Simulation summary

Cu9Ag (Pmmm); r²SCAN; plasma frequency: 8.46 eV; rms Fermi velocity: 10.9 ×10⁵ m/s; resistivity times mean free path: 7.64 ×10⁻¹⁶ Ω m²; lowest plasma frequency: 8.26 eV; highest plasma frequency: 8.77 eV; resistivity times mean free path along best axis: 7.18 ×10⁻¹⁶ Ω m²
Zr5Ti4Ir4 (I4/m); r²SCAN; plasma frequency: 2.29 eV; rms Fermi velocity: 2.35 ×10⁵ m/s; resistivity times mean free path: 24.7 ×10⁻¹⁶ Ω m²; lowest plasma frequency: 2.17 eV; highest plasma frequency: 2.50 eV; resistivity times mean free path along best axis: 21.0 ×10⁻¹⁶ Ω m²
hexagonal AlAgSc (P6_3/mmc); r²SCAN; plasma frequency: 4.95 eV; rms Fermi velocity: 5.43 ×10⁵ m/s; resistivity times mean free path: 11.6 ×10⁻¹⁶ Ω m²; lowest plasma frequency: 4.08 eV; highest plasma frequency: 6.36 eV; resistivity times mean free path along best axis: 7.71 ×10⁻¹⁶ Ω m²
trigonal YbAs2O6 (P-31m); r²SCAN; plasma frequency: 0.87 eV; rms Fermi velocity: 0.92 ×10⁵ m/s; resistivity times mean free path: 116 ×10⁻¹⁶ Ω m²; lowest plasma frequency: 0.68 eV; highest plasma frequency: 0.95 eV; resistivity times mean free path along best axis: 116 ×10⁻¹⁶ Ω m²